Computed values

[PBEsol] SrTlO6Br (P312) (remark: doubtful): static dielectric constant κ = 18
[PBEsol] Li₃AcAs₂ (P-3m1, #164) (remark: doubtful): static dielectric constant κ = 31
[PBEsol] BaB2O4 (R3c), +1% uniaxial strain along [0001]: static dielectric constant κ = 8; vs lab value: unstrained BaB2O4 (R3c): static permittivity = 6.7 (single crystal, in the basal plane, low frequency)
[PBEsol] Na2SnF6 (P-31m): static dielectric constant κ = 5